Calculated properties

adsorbate-free Rh (111) facet, surface Rh atom (bonded to 9 Rh, and to Si of the adsorbate; level with the adsorbate-free surface's top heavy atom; one of 2 alike) beside reacted SiBr4 (split into BrSi (on Rh) and 3 × Br (on Rh)), adsorbed at an areal density of 1.01/nm² by PBEsol ΔSCF on r2SCAN+rVV10 geometries (remark: its lab check passed, but had no case like this; other products may be lower) => binding energy Eb of the rhodium 3d5/2 level with respect to the Fermi energy after calibration to one experimental line 306.92 eV, ΔEB(Rh 3d5/2) relative to the substrate line -0.30 eV